Calculated properties

formula & space group & system & method & remark & result & experimental value \\
\hline
tetragonal PrFe$_2$Si$_2$ & I4/mmm, No. 139 & - & r2SCAN & doubtful: it relaxed to a cell whose proportions differ from the given one's by over 8% & net spin moment 1.4 Bohr magnetons per atom & - \\
Ga5AlP5Sb & Pmm2 & Sn substituting for P (site 2 of 5), 10% Sn & LDA & - & calculated widest band gap in the vicinity of the Fermi level 0.508 eV; calculated occupied-unoccupied gap 0.000 eV & - \\
Hg2Zn2Se3Te & P-4m2 & neutral F interstitial, 32-atom cell, from the pure elements & r2SCAN+D3(BJ)-ATM & doubtful: it includes the strain energy of another functional's geometry & defect formation enthalpy ΔH$_f$ -1.9 eV & - \\
cubic BaSrIn (110) surface & F-43m, No. 216 & 8.6 Å thick film & HSE03 & - & electronic DOS in a window of about ±0.2 eV centered on the Fermi energy 1.403 states/eV per atom & - \\
L10 VIr & P4/mmm, No. 123 & Au atom occupying a vanadium lattice site, 1 of 16 replaced & PBEsol & - & electronic DOS in a window of about ±0.4 eV centered on the Fermi energy 1.042 states/eV per atom & - \\
orthorhombic Pb$_3$O$_4$ & Pbam, No. 55 & - & HISS & - & calculated widest band gap in the vicinity of the Fermi level 2.259 eV; calculated occupied-unoccupied gap 2.259 eV & Pb3O4 (red lead, P42/mbc): band gap = 2.25 eV \\
trigonal Pt$_2$Ni$_3$Sn$_4$ (11-20) surface & P3m1, No. 156 & 8.3 Å thick film & r2SCAN & - & surface energy per unit area 1.2 J/m^2 & - \\
6H-PbI$_2$ & - & two-dimensional structure, 2L & r2SCAN+D3(BJ) & - & mean nearest-neighbor separation 3.244 Å; height difference Δz between the highest and lowest atoms 10.85 Å; mean interlayer distance 7.090 Å & - \\